Simulation summary

When Cs5AgBr4 (I4/mmm) is calculated with r2SCAN+rVV10, the conduction-band density-of-states effective mass is 1.3 m0, the effective density of states in the conduction band at room temperature is 3.8e+19 cm^-3, the E<sub>CB2</sub> − E<sub>CB1</sub> is 0.77 eV, the valence-band hole effective mass is 0.73 m0, the hole density-of-states effective mass is 1.9 m0 and the hole effective density of states (Nv) at room temperature is 6.8e+19 cm^-3.
When tetragonal Ca<sub>2</sub>Rh<sub>3</sub>CuGe<sub>4</sub> (P-4m2, no. 115) is calculated with r²SCAN, the Fermi-level DOS projected onto Ca 3d orbitals (per eV per Ca atom) is 0.43, the Fermi-level DOS projected onto Rh 4d orbitals (per eV per Rh atom) is 0.70, the Fermi-level DOS projected onto Cu 3d orbitals (per eV per Cu atom) is 0.15, the Fermi-level DOS projected onto Ge 4s orbitals (per eV per Ge atom) is 0.053 and the Fermi-level DOS projected onto Ge 4p orbitals (per eV per Ge atom) is 0.50.
When monoclinic RbTlS<sub>5</sub> (Cm, no. 8) is calculated with r2SCAN+rVV10, the m<sub>h</sub> at 12° to the (100) plane normal is 1.2 m0, the effective mass of holes in the b direction is 1.3 m0 and the m* of holes at 12° from the c-axis is 3.6 m0.
We ran r²SCAN on MnZn5 (Cm) and found that its average atomic basin volume of manganese from Bader analysis is 13.1 Å³ and its average atomic basin volume of zinc from Bader analysis is 14.3 Å³.